With PW91, we obtain for tetragonal calcium fluoride (No. 136) an energy relative to the Pnma phase of -14.32 meV atom⁻¹.

With LAK, we obtain for face-centered cubic silver (remark: doubtful) a DOS near E_F (about ±0.2 eV) of 0.273 states/eV per atom.

Calculations on trigonal ZrV₅CN₅ (No. 156) with GGA-PBEsol yield a DOS near E_F (about ±0.4 eV) of 0.459 states/eV per atom.

Calculations on cubic InAlO₃ (No. 221) with r2SCAN meta-GGA yield a DOS near E_F (about ±0.2 eV) of 0.189 states/eV per atom.

Calculations on a two-dimensional crystal of tin dioxide (on the lattice of PtO2) with r2SCAN meta-GGA yield an avg. NN distance r_NN of 2.076 Å, a thickness between the outermost atoms of 2.055 Å and an avg. NN distance at the Sn site (6 neighbors) of 2.076 Å.

With MACE-MPA-0 (machine-learned potential), we obtain for trigonal NbRuMo (No. 156) a ΔE_f of 0.01 eV/atom.

Calculations on trigonal Ga₂AlNAs₂ (No. 156) with r²SCAN+D3(BJ) yield a volume of 18.1 Å³ per atom.

With rSCAN, we obtain for tetragonal TaVS₅ (No. 107) a theoretical E_gap of 0.00 eV.